According to HSE06, a neutral missing C atom (site 3 of 4) in ordered Hf2.5Zr0.5C2N [P3m1, #156] (cell size N_atoms = 48) has a near-Fermi-level density of states (DOS, window half-width ≈ 0.4 eV) of 0.172 states/eV per atom.
According to mBEEF, SnFe2Zr [Fm-3m, #225] has a mean atomic volume of 14.7 A^3/atom.
At the HSE06+D3(BJ) level, Mn substituting for Bi in rhombohedral Bi2Te3 [R-3m] (1 in 14) shows a calculated largest Eg near the Fermi energy of 0.847 eV, a total spin moment per cell of 4 μ_B and a maximum site-projected spin moment of 4.438 μ_B. When undoped Bi2Te3 (R-3m) is measured, the band gap is 0.15 eV (0 K).
According to MACE-MPA-0 (machine-learned potential), CdGeTeO6 [P312, #149] has a G_VRH of 50.82 GPa, an aggregate Young's modulus Y (VRH) of 133.0 GPa, an elastic tensor component C11 of 250.0 GPa, an elastic tensor component C12 of 120.2 GPa, an elastic tensor component C13 of 59.23 GPa and an elastic tensor component C33 of 138.1 GPa.
At the PBEsol level, the (311) surface of L12 Co3Ta (t_film = 4.3 Å) shows a mean NN distance of 2.333 Å, a slab thickness d between the centres of the outermost atoms of 3.145 Å and a shortest interatomic contact of 2.256 Å.
According to r²SCAN, the (0001) surface of Ga8Ni6Mg [R-3, #148] (t_film = 9.6 Å) has a work function of 4.62 eV.
At the PBEsol level, SnGePbSi5 [Cm, #8] shows a mean atomic volume of 24.0 A^3/atom.
At the r²SCAN level, CoSc5 [C2/m, #12] shows a near-Fermi-level density of states (DOS, window half-width ≈ 0.2 eV) of 1.200 states/eV per atom.
According to LDA, a neutral Zn vacancy (site 2 of 2) in BeZn3S2Se2 [Cmm2] (32-atom cell) (remark: doubtful: the moment doesn't fit the electron count, so bands are partly filled on this k-mesh) has a calculated largest Eg near the Fermi energy of 1.960 eV and a calculated occupied-unoccupied gap of 0.000 eV.
At the r²SCAN level, Co3PtNi2Cu2Al8 [I4mm] shows a net magnetic moment μ of 0.13 μ_B/atom.
According to r²SCAN, a neutral C vacancy (site 4 of 4) in WMo3C2 [P2] (24-atom cell) has a near-Fermi-level density of states (DOS, window half-width ≈ 0.4 eV) of 0.536 states/eV per atom.
At the PBEsol level, the (11-20) surface of AlAgZr [P6_3/mmc, #194] (t_film = 9.1 Å) shows a near-Fermi-level density of states (DOS, window half-width ≈ 0.2 eV) of 0.954 states/eV per atom.
According to PBEsol, a Cd atom occupying a Sc lattice site in wolframite-type TaScO4 (1 out of 4) has a total spin moment per cell of 1 μ_B and a maximum site-projected spin moment of 0.160 μ_B.
At the PBEsol level, a Ru atom occupying an In lattice site (6-fold site) in In3S4 [I4_1/amd, #141] (1 out of 12) shows a substitutional energy of -0.72 eV.
At the PBEsol+DMFT level, the (010) surface of TiSi2C3 [Imm2, #44] (t_film = 9.6 Å) shows a maximum long-time d-shell magnetic moment in the paramagnetic phase of 0.000 μ_B and a largest instantaneous d-shell magnetic moment of 1.449 μ_B.
According to HSE06, neutral antisite Ag on the Rh sublattice in AgRhCa2N [P4/mmm, #123] (30-atom supercell, elemental reference states) (remark: doubtful: it includes the strain energy of another functional's geometry) has a formation energy of 2.14 eV.
At the PET-OMat-S (machine-learned potential) level, Ti4AgZn [P4/mmm] shows a bulk modulus of 104 GPa.
At the rev-vdW-DF2 level, TaAgSrS4 [P2_1/m, #11] shows a hole effective mass (harmonic mean over directions) of 1.366 m₀.
At the r2SCAN+SOC level, W substituting for Li in LiZr3 [I4/mmm] (1 in 8) (remark: doubtful: it includes the strain energy of another functional's geometry) shows a substitutional energy of 0.23 eV.
According to r²SCAN, a Ca atom occupying a Sr lattice site (3-fold site) in Sr5As3 [P6_3/mcm, #193] (1 out of 20) has a near-Fermi-level density of states (DOS, window half-width ≈ 0.4 eV) of 0.244 states/eV per atom.
According to HSE06, the (010) surface of Ga2Si2O7 [P2_1/c, #14] (t_film = 9.4 Å) has a calculated band-gap energy of 4.49 eV.
According to r2SCAN+D3(BJ)-ATM, Au substituting for Mg in Mg2ZrO4 [I41/amd] (1 in 8) has a total spin moment per cell of 1 μ_B and a maximum site-projected spin moment of 0.525 μ_B.
At the PBEsol level, TaCs2Br2Cl2I2 [Fmmm, #69] shows a mean atomic volume of 35.3 A^3/atom.
According to r2SCAN+D3(BJ)-ATM, the (11-20) surface of NaHgF3 [R3c] (8.8 Å film) has a surface energy σ of 0.43 J/m^2.